We ran rev-vdW-DF2 on a 5-layer stack of MoS2 in AbA BaB AcA CaC AcA stacking (stacking notation starts at the bottom, capitals mark anions) (remark: not checked against measurements) and found that its valence band maximum relative to the vacuum above is -5.557 eV and its conduction band minimum relative to the vacuum above is -4.626 eV. We ran ωB97M-V/C-PCM//B3LYP-D4 on the aqueous cleavage of the Ge-Si bond of Ge(OSiH3)2(SiH3)-SiH3 (a cluster model of SiGe under its native oxide) by HF (3 additional explicit water molecules, 1 M etchant, associative mechanism) (remark: this method missed its lab check) and found that its Gibbs energy of the reactant complex relative to the separated reactants (25 °C) is 28.0 kJ/mol, its Gibbs energy of the intermediate relative to the separated reactants (adduct, 25 °C) is 62.7 kJ/mol, its Gibbs energy of the second transition state relative to the separated reactants (Ge-Si breaks and H transfer, 25 °C) is 171.0 kJ/mol and its Gibbs energy of the product complex relative to the separated reactants (25 °C) is 1.3 kJ/mol. When substitutional Sb on the Ga site (Sb_Ga) in IGZO (P2/m) (Ga and Zn ordered in rows, charge +1, spin 1/2, about Cs symmetry, nucleus: O with 1 Ga at 1.91 Å, 2 Zn at 2.06 Å and 1 Sb at 2.15 Å, 2.15 Å from the atom with the most spin) is calculated with PBEsol on HSE06 geometries (remark: this charge is never the stable one), the isotropic ¹⁷O hyperfine coupling a is -65.7 MHz, the axial ¹⁷O hyperfine coupling b (A∥ = a + 2b) is -9.29 MHz, the quadrupole coupling eQVzz/h of ¹⁷O is -2.30 MHz and the net spin on the atom (in its Voronoi cell) is 0.067 electrons. When the elementary step CH2CH* + * → CH2* + CH* on Si-terminated NbSi2(10-12) is calculated with harmonic transition-state theory on rev-vdW-DF2 (remark: this method missed its lab check on barriers; the barrier may be far too high, as the path may not begin at the reactant's lowest pose), the log10 of the forward rate constant in s⁻¹ (200 °C) is 5.4, the log10 of the forward rate constant in s⁻¹ (300 °C) is 6.7, the log10 of the forward rate constant in s⁻¹ (400 °C) is 7.7 and the log10 of the backward rate constant in s⁻¹ (300 °C, per site at unit coverages) is 3.7. We ran scalar-relativistic r2SCAN on a two-atom system of uncharged Mn and In in free space (lowest-energy spin-unrestricted solution found) (remark: spin-contaminated, so the true ground state's may differ) and found that its net number of unpaired spins (1.6 Å apart) is 4, its net number of unpaired spins (1.8 Å apart) is 4, its net number of unpaired spins (2 Å apart) is 4, its net number of unpaired spins (2.2 Å apart) is 4, its net number of unpaired spins (2.4 Å apart) is 4 and its net number of unpaired spins (2.6 Å apart) is 4. We ran PBE0-D3(BJ) on r2SCAN+rVV10 geometries on one NO molecule in fluorinated silicate glass (SiOF) containing 7 at.% F (Si36F8O68 cell) (remark: not checked against measurements; the glass is a bond-switching model; the search can miss sites where the gas takes an electron or reacts; in some cells a lower path may be missing) and found that its barrier to permeation (highest point of the easiest path through the glass, relative to the free gas, median over 5 cells) is 0.48 eV and its barrier to diffusion (highest point of the easiest path through the glass, relative to the lowest site, median over 5 cells) is 0.71 eV. We ran HSE06 on r2SCAN geometries on an O atom (bonded to 4 In; 2.63 Å from the defect) at an O vacancy holding one H (charge +1; as H on metal; the missing O was bonded to 3 In; nearest metals In at 2.1 Å, In at 2.1 Å, In at 2.1 Å, Ga at 3.5 Å and In at 3.8 Å) in amorphous oxide with a metal composition of In:Ga:Zn = 3:1:1 (remark: such values missed their lab check; a learned potential made the glass) and found that its quadrupole coupling C_Q of ¹⁷O is -3.42 MHz. We ran r2SCAN with semicore states on a Zn atom (bonded to 4 O at 1.95 to 2.04 Å) (the higher in coupling of 2 such) in amorphous oxide with a metal composition of In:Ga:Zn = 5:1:6 (non-defective cell, melt-quench realization 4) (remark: such values missed their lab check; a learned potential made the glass) and found that its quadrupole coupling C_Q of ⁶⁷Zn is 19.2 MHz.